1. Al4Sb3As (space group Pm-3m): DFT-r2SCAN (remark: doubtful: the cell and its end members may not have kept one structure) excess enthalpy over a mechanical mixture of Fm-3m AlAs and Fm-3m AlSb 48.61 meV atom⁻¹